r²SCAN predicts that LaVSi3 [P63/mmc] has a largest spin moment within a sphere of 1.27 μB, a mean spin splitting in the top 1 eV of filled states of 0.039 eV, a mean spin splitting in the bottom 1 eV of empty states of 0.049 eV, a largest spin polarisation of a current of 0.0 % and a best other order less best altermagnet of 31 meV per magnetic atom.
r2SCAN+rVV10 gives K4Y3US8 [R-3m] a largest spin moment within a sphere of 2.58 μB.
r²SCAN predicts that Zr3Mn2Rh [P4/mmm] has a largest spin moment within a sphere of 3.50 μB.
r2SCAN+rVV10 gives Ca3GdSb3 [#9] a largest spin moment within a sphere of 7.07 μB, a mean spin splitting in the top 1 eV of filled states of 0.016 eV, a mean spin splitting in the bottom 1 eV of empty states of 0.021 eV and a best other order less best altermagnet of 0.3 meV per magnetic atom.
r2SCAN+U predicts that Co2As2O7 [P-1] has a largest spin moment within a sphere of 2.63 μB.
r2SCAN+rVV10 predicts that Y2MnCo [#160] has a largest spin moment within a sphere of 2.65 μB.
r2SCAN+U predicts that FeZrTaO6 [#102] has a largest spin moment within a sphere of 4.05 μB and a best other order less best altermagnet of -6.7 meV per magnetic atom.
r2SCAN+U predicts that MgFe2O4 (magnesium ferrite) [#12] has a largest spin moment within a sphere of 3.87 μB. In the lab, MgFe2O4 (spinel, Fd-3m) shows an ordered moment of 3.89 μB (for Fe, Fe3+ on tetrahedral A site, 14 mol% Mg on A sites, neutron diffraction).
r2SCAN+U+rVV10 gives Mg3CoCl8 [R-3m] a largest spin moment within a sphere of 2.68 μB.
r²SCAN predicts that Mg2Co2Sn [P4/mbm] has a largest spin moment within a sphere of 1.51 μB and a best other order less best altermagnet of -58 meV per magnetic atom.
r²SCAN predicts that Ag6PdF8 [#162] has a largest spin moment within a sphere of 1.36 μB.
r²SCAN gives CsRb2AgF6 [#14] a largest spin moment within a sphere of 0.96 μB and a best other order less best altermagnet of -1.8 meV per magnetic atom.
r²SCAN gives Fe2CoAl [P4mm] a largest spin moment within a sphere of 2.93 μB.
r²SCAN predicts that MnNiP [#62] has a largest spin moment within a sphere of 3.44 μB, a mean spin splitting in the top 1 eV of filled states of 0.052 eV, a mean spin splitting in the bottom 1 eV of empty states of 0.095 eV, a largest spin polarisation of a current of 6 % and a best other order less best altermagnet of 4.3 meV per magnetic atom.
r2SCAN+U predicts that UMo5O16 [#3] has a largest spin moment within a sphere of 0.95 μB.
r2SCAN+rVV10 predicts that Rb2NbCl6 [#139] has a largest spin moment within a sphere of 0.61 μB.